barium bismuth copper sulfide (BaBi2CuS4) (space group Cmcm, no. 63); r2SCAN+rVV10; theoretical bandgap energy 0.00 eV
yttrium indium telluride (Y6InTe5) (space group C2/m, no. 12); r2SCAN+rVV10; theoretical bandgap energy 0.00 eV
calcium lanthanum telluride (Ca6LaTe8) (space group Fm-3m, no. 225); r2SCAN+rVV10; theoretical bandgap energy 0.00 eV
aluminum telluride (Al2Te5) (space group Cmc21, no. 36); HSE; theoretical bandgap energy 1.57 eV
KGdFeO3 (space group Cmcm); HSE; theoretical bandgap energy 2.41 eV
intermetallic Nb12Al3Sn (space group Pmmm, no. 47); r²SCAN; theoretical bandgap energy 0.00 eV
lithium copper bromide (Li3Cu2Br6) (space group R-3m, no. 166); HSE; theoretical bandgap energy 0.00 eV
Ba2CaS2I2 (space group I4/mmm); HSE; theoretical bandgap energy 3.82 eV
LaInTeO6 (space group P312); HSE; theoretical bandgap energy 4.68 eV
hafnium molybdenum nitride (Hf5MoN6) (space group C2/m, no. 12); HSE; theoretical bandgap energy 0.00 eV
C4H6N14Ni (space group P-1, no. 2); HSE; theoretical bandgap energy 4.06 eV
YPa2O6 (space group Immm); HSE; theoretical bandgap energy 0.00 eV
Fe2HBr8 (space group C2/m, no. 12); HSE; theoretical bandgap energy 0.32 eV
Sr3WN4 (space group Pmn21); HSE; theoretical bandgap energy 3.13 eV
intermetallic GdY2Pd3In3 (space group Amm2, no. 38); r²SCAN; theoretical bandgap energy 0.00 eV
radium hafnium sulfide (RaHfS3) (space group Pm-3m, no. 221); HSE; theoretical bandgap energy 1.53 eV